Simulation summary

| Formula | Symmetry | Theory | Energy of mixing from SiO2 and GeO2 in the P1 structure [meV/atom] |
|---|---|---|---|
| ordered Si₀.₅Ge₀.₅O₂ | P1 | rigid-ion Morse (force field) | 5.619 |